First-principles data

Task: estimate the DD-r2SCANH result for tetragonal Cs2HgGeSe4 (space group I-4, no. 82).
Answer: calculated band gap 2.37 eV